{"formula": "MgTiN2", "sg": "Pnma, no. 62", "xc": "r2SCAN meta-GGA", "mean Bader basin volume V_Bader of Mg [Å^3]": 4.8, "mean Bader basin volume V_Bader of Ti [Å^3]": 8.0, "mean Bader basin volume V_Bader of N [Å^3]": 16.5}
{"formula": "Ca3Y3ScS8", "sg": "R-3m", "xc": "r2SCAN meta-GGA", "heat of formation [eV/atom]": -2.37}